DFT results

rev-vdW-DF2//r2SCAN+rVV10 run on a-HfO2 (6.7 OH/nm²), reaction O-H* + ZnEt2 → O-ZnEt* + C2H6 (ZnEt2 = diethylzinc) at a full inhibitor layer of butanethiol (bound by BuSH + OH* → C4H9S* + H2O; 3.3 per nm²), cell footprint 1.19 nm² (remark: not checked against measurements; one patch of a glass that a learned potential made) finished: apparent activation energy relative to the separated reactants = -0.06 eV, ΔE‡ (from the adsorbed state) = 0.38 eV, shift of the transition-state energy by the inhibitor, inhibited less uninhibited surface, each at its best site = 0.12 eV, reaction energy from the separated reactants to the adsorbed products = -1.45 eV, reaction energy from the separated reactants to the separated products = -1.29 eV